compound; space group; case; method; remark; isotropic ¹⁷⁷Hf hyperfine coupling a [MHz]; axial ¹⁷⁷Hf hyperfine coupling b (A∥ = a + 2b) [MHz]
polar orthorhombic hafnia; Pca21, orthorhombic; complex of a H interstitial defect and C incorporated on the O sublattice, charge 0, spin 1/2, on the O site with 3 Hf at a mean 2.10 Å, about C1 symmetry, nucleus: Hf with 6 O at 2.05 to 2.27 Å and 1 C at 2.27 Å, 2.27 Å from the atom with the most spin; HSE06 hybrid DFT; "this charge is never the stable one; the electron may be partly the host's own; the isotropic part lacks core polarization"; 72.3; 7.53